With r2SCAN with HSE06 band edges, we obtain for an interstitial H atom in Al1 Ga1 N2 in P3m1, #156 an ε(-/+) − Ev of 2.75 eV and an Ec − ε(-/+) of 1.46 eV. Calculations on O vacancy in monoclinic RbTaO3 in C2/m (site 4i at 0.12 0 0.45) with r2SCAN with HSE06 band edges yield an ε(+/2+) − Ev of 3.73 eV, an Ec − ε(+/2+) of 1.40 eV, an ε(0/+) − Ev of 4.07 eV and an Ec − ε(0/+) of 1.07 eV.